DFT results

Task: estimate the DFT (PBEsol) result for MoSi2-type TaNi2 (r2SCAN structure) (remark: the lattice has imaginary phonons at 295 K in one or more functionals).
Answer: specific Sharvin conductance, (001) plane 0.516 ×10¹⁵ S/m², specific Sharvin conductance, (100) plane 0.572 ×10¹⁵ S/m², specific Sharvin conductance, (110) plane 0.627 ×10¹⁵ S/m², specific Sharvin conductance, (101) plane 0.570 ×10¹⁵ S/m² and specific Sharvin conductance, (111) plane 0.620 ×10¹⁵ S/m²

Q: What does DFT (PBEsol) give for Y2CuGe6 (space group Amm2) (r2SCAN structure, axes b < a < c)?
A: The specific Sharvin conductance, (111) plane is 0.323 ×10¹⁵ S/m².

Task: estimate the r2SCAN meta-GGA result for LiMgPdSn (space group #216) (r2SCAN structure).
Answer: specific Sharvin conductance, (001) plane 0.613 ×10¹⁵ S/m², specific Sharvin conductance, (110) plane 0.614 ×10¹⁵ S/m² and specific Sharvin conductance, (111) plane 0.642 ×10¹⁵ S/m²

Q: What does r2SCAN meta-GGA give for LuAgSn (space group #189) (r2SCAN structure)?
A: The specific Sharvin conductance, (0001) plane is 0.135 ×10¹⁵ S/m², the specific Sharvin conductance, (10-10) plane is 0.0822 ×10¹⁵ S/m², the specific Sharvin conductance, (11-20) plane is 0.0799 ×10¹⁵ S/m² and the specific Sharvin conductance, (10-11) plane is 0.124 ×10¹⁵ S/m².

Q: What does LAK give for YCo2Si2 (space group I4/mmm) (remark: not checked against measurements)?
A: The specific Sharvin conductance, (001) plane is 0.590 ×10¹⁵ S/m², the specific Sharvin conductance, (100) plane is 0.397 ×10¹⁵ S/m², the specific Sharvin conductance, (110) plane is 0.381 ×10¹⁵ S/m², the specific Sharvin conductance, (101) plane is 0.432 ×10¹⁵ S/m², the specific Sharvin conductance, (111) plane is 0.407 ×10¹⁵ S/m² and the direction-averaged specific Sharvin conductance is 0.468 ×10¹⁵ S/m².

Task: estimate the LAK result for ScPdSn (space group #190) (r2SCAN structure).
Answer: specific Sharvin conductance, (0001) plane 0.264 ×10¹⁵ S/m², specific Sharvin conductance, (10-10) plane 0.114 ×10¹⁵ S/m², specific Sharvin conductance, (11-20) plane 0.113 ×10¹⁵ S/m² and specific Sharvin conductance, (10-11) plane 0.201 ×10¹⁵ S/m²

Task: estimate the DFT (PBEsol) result for Al2NiSc (space group #63) (remark: not checked against measurements).
Answer: specific Sharvin conductance, (111) plane 0.528 ×10¹⁵ S/m² and direction-averaged specific Sharvin conductance 0.477 ×10¹⁵ S/m²

Task: estimate the DFT (PBEsol) result for PtSn4 (space group #68) (r2SCAN structure, axes c < a < b).
Answer: specific Sharvin conductance, (001) plane 0.341 ×10¹⁵ S/m², specific Sharvin conductance, (100) plane 0.323 ×10¹⁵ S/m², specific Sharvin conductance, (010) plane 0.312 ×10¹⁵ S/m², specific Sharvin conductance, (110) plane 0.328 ×10¹⁵ S/m², specific Sharvin conductance, (101) plane 0.338 ×10¹⁵ S/m² and specific Sharvin conductance, (011) plane 0.349 ×10¹⁵ S/m²

Q: What does r2SCAN meta-GGA give for LuNiB4 (space group #55) (r2SCAN structure, axes c < a < b)?
A: The specific Sharvin conductance, (111) plane is 0.540 ×10¹⁵ S/m².

Task: estimate the HSE06 hybrid DFT result for ZrNiGa (space group P-62m) (remark: not checked against measurements; the lattice has imaginary phonons at 295 K in one or more functionals).
Answer: specific Sharvin conductance, (0001) plane 0.573 ×10¹⁵ S/m², specific Sharvin conductance, (10-10) plane 0.0788 ×10¹⁵ S/m², specific Sharvin conductance, (11-20) plane 0.0792 ×10¹⁵ S/m², specific Sharvin conductance, (10-11) plane 0.495 ×10¹⁵ S/m² and direction-averaged specific Sharvin conductance 0.297 ×10¹⁵ S/m²

Task: estimate the HSE06 hybrid DFT result for NaAlSi (space group #129) (r2SCAN structure).
Answer: specific Sharvin conductance, (001) plane 0.0162 ×10¹⁵ S/m², specific Sharvin conductance, (100) plane 0.0847 ×10¹⁵ S/m², specific Sharvin conductance, (110) plane 0.0956 ×10¹⁵ S/m², specific Sharvin conductance, (101) plane 0.0758 ×10¹⁵ S/m² and specific Sharvin conductance, (111) plane 0.0892 ×10¹⁵ S/m²

Q: What does r2SCAN meta-GGA give for B2 ScIr (space group Pm-3m) (r2SCAN structure)?
A: The specific Sharvin conductance, (001) plane is 0.236 ×10¹⁵ S/m², the specific Sharvin conductance, (110) plane is 0.256 ×10¹⁵ S/m² and the specific Sharvin conductance, (111) plane is 0.260 ×10¹⁵ S/m².